DFT results

With r2SCAN+rVV10, we obtain for a surface W atom (bonded to 10 W, and to 2 C of the adsorbate; 0.1 Å above the adsorbate-free surface's top heavy atom) beside intact adsorbed C2H4 on adsorbate-free W(110) (coverage 0.88 per nm²) a shortest W–W bond of 2.72 Å, a maximum W–W bond length of 3.19 Å, a distance from W to the nearest C atom of the adsorbate of 2.17 Å and a length of the longest tungsten–carbon bond to the adsorbed species of 2.45 Å.